We ran r²SCAN on CsBi2F7 (C2/c) and found that its magnetic moment per atom is 0.00 Bohr magnetons per atom.

When Ba2BiNbN2 (P2_1/m) is calculated with HSE, the calculated band gap is 1.32 eV.

When CaCuMn2O6 (Cmmm) is calculated with r2SCAN+U, the formation energy per atom is -1.98 eV/atom.

We ran GGA-PBE on KLiBeF4 (P6_3) and found that its magnetic moment per atom is 0.00 Bohr magnetons per atom.

When Tl2HgSnSe4 (I-42m) is calculated with r²SCAN, the density is 7.48 g/cm3 and the energy above the convex hull of competing phases is -8 meV per atom. As measured, Tl2HgSnSe4 (I-42m) has a density of 7.7871 g/cm³ (tetragonal, X-ray density).

When KAu (Pm-3m) is calculated with rev-vdW-DF2, the magnetic moment per atom is 0.00 Bohr magnetons per atom.

When ScCoSb (Pnma) is calculated with r²SCAN, the largest atomic magnetic moment is 1.23 μB, the saturation magnetisation μ_0M_s is 0.21 T, the magnitude of the spin polarization at the Fermi level is 8 % and the FM stabilisation energy against the most favourable competing order is 40 meV per magnetic atom.

We ran r²SCAN on Al(HF2)F2 (C2/m) and found that its bulk modulus B is 51 GPa.

When ordered CrTa0.5Nb0.5O4 (Imm2) is calculated with r²SCAN, the largest atomic magnetic moment is 2.39 μB, the saturation magnetisation μ_0M_s is 0.00 T and the FM stabilisation energy against the most favourable competing order is -3 meV per magnetic atom.

We ran r²SCAN on Mn4NiIr3 (P4/mmm) and found that its V/N is 13.2 Å³/atom.

When OsRe2S4Cl2 (C2/m) is calculated with GGA-PBE, the density is 4.55 g/cm3, the energy above the convex hull of competing phases is -22 meV per atom and the atomisation energy per atom is 4.96 eV/atom.

When Co3Be2Si (Fd-3m) is calculated with r²SCAN, the density is 6.26 g/cm3, the energy above the convex hull of competing phases is 391 meV per atom, the atomisation energy per atom is 4.45 eV/atom and the N(EF) is 0.46 per eV per atom.